G₀W₀@HSE06 with spin-orbit coupling run on Pb4NiS4 in P-43m, start: HSE06 finished: class margin from G₀W₀ quasiparticle energies = 0.55 eV, signed inversion gap at the G0W0 level (negative when bands are inverted) = 0.55 eV